Calculated properties

Nb<sub>2</sub>Mo<sub>3</sub> in #123; DFT-PBEsol; density of states within about 0.4 eV of the Fermi energy: 0.605 states/eV per atom
In<sub>7</sub>P<sub>5</sub>Sb<sub>2</sub> in #1, neutral H interstitial (H<sub>i</sub>), 28-atom cell, chemical potentials of the pure elements; DFT-HSE06 (remark: doubtful: it includes the strain energy of another functional's geometry); E<sub>form</sub>: 1.68 eV
Hf<sub>2</sub>RuRh in #225, Ag substitutional on Rh (AgRh), 1 in every 8 substituted; AM05; density of states within about 0.4 eV of the Fermi energy: 0.715 states/eV per atom
Mn<sub>2</sub>FePtNi<sub>6</sub>Pd<sub>2</sub> in #1; DFT-r2SCAN; crystal density: 10.32 g/cm3; mean nearest-neighbour (NN) spacing: 2.529 angstrom; a-axis length: 5.185 angstrom; lattice parameter b: 5.195 angstrom; unit-cell parameter c: 6.338 angstrom; mean nearest-neighbour (NN) distance of nickel for a coordination number of 12: 2.591 angstrom